{"compound": "silicon yttrium aluminum oxynitride glass (Si0.68Y0.2Al0.12O1.099N0.494)", "method": "HSE", "remark": "a learned potential made the glass", "theoretical gap with tail states [eV]": 4.552}
{"compound": "silicon lanthanum titanium oxynitride glass (Si0.63La0.32Ti0.05O1.018N0.548)", "method": "r²SCAN", "remark": "a learned potential made the glass", "theoretical gap with tail states [eV]": 2.806}
{"compound": "silicon yttrium oxynitride glass (Si0.93Y0.07O1.357N0.405)", "method": "HSE", "remark": "a learned potential made the glass", "theoretical gap with tail states [eV]": 4.676}
{"compound": "Al0.43Si0.29Ta0.28O1.93 glass", "method": "HSE", "remark": "a learned potential made the glass", "theoretical gap with tail states [eV]": 4.912}